LDA gives the (110) surface of alpha-Sn (Fd-3m) (9.2 Å film, hydrogen-capped) a valence band maximum below the vacuum level of 4.5 eV.
PBE predicts that a neutral In interstitial (In(i)) in GaIn2AsSb2 (P3m1) (24-atom supercell) has a largest displacement magnitude among host-lattice atoms of 2.667 Å.
SCAN gives Cd3Pr (Fm-3m) (remark: not the ground state) an average volume per atom of 24 A^3/atom.
PBEsol gives TiIrSi2 (Pmn2_1) a near-Fermi-level density of states (DOS, window half-width ≈ 0.2 eV) of 0.517 states/eV per atom.